{"compound": "InAl2P2As", "space_group": "No. 156", "system": "(11-20) surface plane, 10.0 Å thick", "method": "DFT (PBEsol)", "surface energy per unit area [J/m²]": 0.8}